Computed values

At the DFT (PBE) level, rhombohedral KNaSb2O6 (R3, #146) shows a G_VRH of 28.49 GPa, a Young's modulus E in the Hill approximation of 70.08 GPa, a maximum phonon frequency at Γ (simulation cell) of 627.9 1/cm, a mixing enthalpy with respect to R-3 NaSbO3 and R-3 KSbO3 of 14.6 meV/atom, a polycrystalline Poisson's ratio ν (Hill average) of 0.230 and a longitudinal sound velocity vl (polycrystalline) of 4.311 km s⁻¹.
At the MACE-MPA-0 (machine-learned potential) level, rhombohedral cadmium aluminum indium oxide Cd2Al3InO8 (R-3m, #166) shows a G_VRH of 64.76 GPa, a Young's modulus E in the Hill approximation of 170.1 GPa, a maximum phonon frequency at Γ (simulation cell) of 673.5 1/cm, a mixing enthalpy with respect to Fd-3m CdIn2O4 and Fd-3m CdAl2O4 of 21.22 meV/atom, a polycrystalline Poisson's ratio ν (Hill average) of 0.313 and a longitudinal sound velocity vl (polycrystalline) of 6.524 km s⁻¹.
At the PET-OMat-S (machine-learned potential) level, hexagonal Ir-Cu-Al compound IrCuAl2 (P63mc, #186) shows a G_VRH of 47.14 GPa, a Young's modulus E in the Hill approximation of 127.5 GPa, an elastic tensor component C11 of 234.1 GPa, an elastic tensor component C12 of 104.1 GPa, an elastic tensor component C13 of 106.2 GPa and an elastic tensor component C33 of 193.7 GPa.
At the MACE-MPA-0 (machine-learned potential) level, monoclinic scandium tantalum niobium oxide Sc2TaNbO8 (C2, #5) shows a G_VRH of 44.21 GPa, a Young's modulus E in the Hill approximation of 120.4 GPa, a maximum phonon frequency at Γ (simulation cell) of 784.8 1/cm, a mixing enthalpy with respect to C2/c ScTaO4 and C2/c ScNbO4 of -0.564 meV/atom, a polycrystalline Poisson's ratio ν (Hill average) of 0.362 and a longitudinal sound velocity vl (polycrystalline) of 5.851 km s⁻¹.
According to PET-OMAD-S+D3(BJ) (machine-learned potential), rhombohedral indium gallium sulfide InGaS2 (R3m, #160) has a G_VRH of 22.00 GPa, a Young's modulus E in the Hill approximation of 55.64 GPa, an elastic tensor component C11 of 93.47 GPa, an elastic tensor component C12 of 33.16 GPa, an elastic tensor component C13 of 17.75 GPa and an elastic tensor component C33 of 51.22 GPa.
According to MACE-MPA-0 (machine-learned potential), tetragonal TaNbP2O10 (P4mm, #99) has a G_VRH of 59.58 GPa, a Young's modulus E in the Hill approximation of 149.4 GPa, a maximum phonon frequency at Γ (simulation cell) of 1111 1/cm, a mixing enthalpy with respect to P4/nmm NbPO5 and P4/nmm TaPO5 of 2.643 meV/atom, a polycrystalline Poisson's ratio ν (Hill average) of 0.254 and a longitudinal sound velocity vl (polycrystalline) of 6.201 km s⁻¹.
According to DFT (r2SCAN), triclinic Ba2NaAgCu2O4 (P-1, #2) has a G_VRH of 14.62 GPa, a Young's modulus E in the Hill approximation of 39.66 GPa, a polycrystalline Poisson's ratio ν (Hill average) of 0.356, a longitudinal sound velocity vl (polycrystalline) of 3.453 km s⁻¹, a polycrystalline transverse sound velocity of 1.631 km s⁻¹ and a Debye temperature from elastic constants of 208.4 K.
At the MACE-MPA-0 (machine-learned potential) level, rhombohedral aluminum indium oxide AlInO3 (R3c, #161) shows a G_VRH of 91.29 GPa, a Young's modulus E in the Hill approximation of 231.7 GPa, an elastic tensor component C11 of 344.4 GPa, an elastic tensor component C12 of 148.3 GPa, an elastic tensor component C13 of 84.77 GPa and an elastic tensor component C33 of 231.6 GPa.